{"formula": "MgGeO3 (magnesium metagermanate)", "sg": "C2/m, monoclinic", "measured": "MgGeO3 (ilmenite, R-3): bulk modulus = 195 GPa (diamond-anvil powder XRD)", "xc": "MACE-MPA-0+D3(BJ) (machine-learned potential)", "bulk modulus B_0 [GPa]": 129}